| Formula | Space group | System | Functional | Remark | Result |
|---|---|---|---|---|---|
| Pd3Te2 | R32 | - | vdW-DF | - | density of electronic states g(E) within roughly 0.4 eV on either side of the Fermi level 0.484 states/eV per atom |
| NO$_2$SrV | Ima2 | lattice fixed to that of SrNbNO$_2$ | DD-RSH-CAM+SOC | - | theoretical energy gap 3.6 eV |
| Si2GeSn | P-4m2 | - | hybrid DFT (HSE06) | - | theoretical energy gap 0.8 eV |
| TiNbAl6 | Cmmm | - | DFT (PBEsol) | - | formation energy from the elements -0.4 eV per atom |
| S$_5$SeSnTi$_2$ | P3m1 | lattice fixed to that of Hf$_2$SnS$_5$Se | DFT-LDA | doubtful: the gap is so narrow that the bands may be crossed or inverted | theoretical energy gap 0.1 eV |
| AgMn$_2$Ni$_3$ | P4/mmm | - | DFT (PBEsol) | - | V/N 12 Å³/atom |
| Ca$_3$Nb$_2$O$_8$ | C2/m | - | DFT (PBEsol) | - | lowest zone-center optical phonon frequency (negative if imaginary) 56.05 cm⁻¹; ε$_∞$ (isotropic average) 3.557; orientationally averaged refractive index in the long-wavelength limit 1.886 |
| Cd$_2$S$_2$TeZn | I$\bar{4}$m2 | - | hybrid DFT (HSE06) | - | theoretical energy gap 1.5 eV |